| compound | case | theory | remark | energy relative to the bulk rutile (P42/mnm) phase and free O2 at 0 K [meV per cation] |
|---|---|---|---|---|
| unsupported 4-cation-layer slab model of the rutile (P42/mnm) TiO₂ (110) surface | peroxo groups on both faces, from 2 extra O on each per 38 Å², 2×1 cell | PBEsol on r2SCAN+rVV10 geometries | not checked against measurements; these methods wrongly put other TiO2 phases below rutile | 342.8 |